{"compound": "GdBrCl2", "space_group": "Cm", "method": "r²SCAN+rVV10", "calculated smallest direct bandgap minus fundamental bandgap of an isolated layer [eV]": 0.00, "IP of the freestanding monolayer [eV]": 8.15, "vacuum-level shift from one side of a freestanding layer to the other [eV]": 0.00, "calculated bulk-to-monolayer band-gap widening [eV]": 0.14, "net sheet magnetisation of a free-standing layer [μB per nm²]": 0}
{"compound": "PtTeS", "space_group": "P3m1", "system": "orbitals: Pt S Te", "method": "r²SCAN+D4", "calculated smallest direct bandgap minus fundamental bandgap of an isolated layer [eV]": 0.45, "IP of the freestanding monolayer [eV]": 5.77, "vacuum-level shift from one side of a freestanding layer to the other [eV]": 1.62, "calculated bulk-to-monolayer band-gap widening [eV]": 1.06, "net sheet magnetisation of a free-standing layer [μB per nm²]": 0}
{"compound": "Gd2SnI2", "space_group": "P-3m1", "method": "r²SCAN+rVV10", "calculated smallest direct bandgap minus fundamental bandgap of an isolated layer [eV]": 0.38, "IP of the freestanding monolayer [eV]": 4.37, "vacuum-level shift from one side of a freestanding layer to the other [eV]": 0.00, "calculated bulk-to-monolayer band-gap widening [eV]": 0.10, "net sheet magnetisation of a free-standing layer [μB per nm²]": 0}
{"compound": "TiGeO3", "space_group": "R-3", "method": "rev-vdW-DF2", "calculated smallest direct bandgap minus fundamental bandgap of an isolated layer [eV]": 0.29, "IP of the freestanding monolayer [eV]": 5.93, "vacuum-level shift from one side of a freestanding layer to the other [eV]": 0.00, "calculated bulk-to-monolayer band-gap widening [eV]": 0.64, "net sheet magnetisation of a free-standing layer [μB per nm²]": 0}